formula	symmetry	case	theory	remark	result
GaInZnO4	R3m, no. 160	Ta_Ga, modeled as ordered, q = +2 defects at 1E20/cm³, no phonon scattering by electrons or holes	HSE06 (partly with r²SCAN force constants) + T-matrix and Boltzmann transport	the same calculation in r2SCAN missed its lab check on dopants that give free carriers; the real, disordered material conducts heat much less well	mean rate of pure mass-difference scattering of phonons by defects at 1.5 THz 1.8 ns⁻¹
zincite (ZnO)	-	C_O, q = +4, C relaxed off-site to a vacancy–interstitial-like geometry, no electron–phonon scattering, defect density 1e20 cm⁻³	HSE06 (partly with r²SCAN force constants) + T-matrix and Boltzmann transport	the same calculation in r2SCAN missed its lab check on dopants that give free carriers; from a small supercell, whose images affect the defect strongly; the longest shear waves are probably too slow; rough, as an atom is too loosely held to be harmonic; the force constants are rough	mean rate of pure mass-difference scattering of phonons by defects at 0.5 THz 3.9e-05 ns⁻¹; mean rate of pure mass-difference scattering of phonons by defects at 1 THz 0.00055 ns⁻¹